cubic Cs2RbScF6 in Fm-3m, cubic, keeping the Cs2RbAlF6 lattice by DD-RSH-CAM -> calculated smallest direct gap 13.23 eV
GeSiC2 in R3m by DD-RSH-CAM -> calculated smallest direct gap 3.778 eV
monoclinic ZrTiSnS6 in Cm, monoclinic by DD-r²SCANH -> calculated smallest direct gap 1.571 eV
tetragonal ordered In0.6Ga0.4As in I-4m2, tetragonal, keeping the In3Ga2P5 lattice by HSE -> calculated smallest direct gap 1.251 eV